DFT results

Task: estimate the r2SCAN result for CaIrZnAl in C2/m.
Answer: magnitude of the Zn quadrupole coupling constant 16.7 MHz, highest pure quadrupole resonance frequency of zinc 4.73 MHz, electric field gradient (EFG) V_zz at aluminum nuclei 3.00 ×10²¹ V/m², Al quadrupolar asymmetry parameter η_Q 0.23, magnitude of the Al quadrupole coupling constant 10.6 MHz and highest pure quadrupole resonance frequency of aluminum 3.15 MHz

Task: estimate the r2SCAN result for intermetallic MgAu6Zn6 in P6/mmm.
Answer: magnitude of the Zn quadrupole coupling constant 7.37 MHz and highest pure quadrupole resonance frequency of zinc 2.21 MHz

Q: What does r2SCAN give for CaAuSb in P63mc?
A: The magnitude of the Sb quadrupole coupling constant is 173 MHz and the highest pure quadrupole resonance frequency of antimony is 51.9 MHz.

Task: estimate the r2SCAN result for the potassium barium beryllium fluoride K2BaBe2F8 in R-3m.
Answer: magnitude of the Ba quadrupole coupling constant 97.2 MHz, highest pure quadrupole resonance frequency of barium 48.6 MHz and electric field gradient (EFG) V_zz at beryllium nuclei 0.00 ×10²¹ V/m²

Task: estimate the r2SCAN result for Cs2SrP2O6 in R-3m.
Answer: magnitude of the O quadrupole coupling constant 4.75 MHz and highest pure quadrupole resonance frequency of oxygen 1.41 MHz

Task: estimate the r2SCAN result for the ytterbium scandium tantalum oxide Yb2ScTaO6 in P2_1/c.
Answer: magnitude of the Ta quadrupole coupling constant 569 MHz and highest pure quadrupole resonance frequency of tantalum 120 MHz

Task: estimate the r2SCAN result for the calcium rhodium zinc arsenide Ca2Rh3ZnAs4 in P-4m2.
Answer: magnitude of the Zn quadrupole coupling constant 0.822 MHz and highest pure quadrupole resonance frequency of zinc 0.247 MHz

Q: What does r2SCAN give for the strontium indium hafnium oxide Sr2InHfO6 in P2_1/c?
A: The magnitude of the In quadrupole coupling constant is 22.8 MHz, the highest pure quadrupole resonance frequency of indium is 3.69 MHz, the electric field gradient (EFG) V_zz at hafnium nuclei is 2.48 ×10²¹ V/m², the Hf quadrupolar asymmetry parameter η_Q is 0.09, the magnitude of the Hf quadrupole coupling constant is 202 MHz and the highest pure quadrupole resonance frequency of hafnium is 43.3 MHz.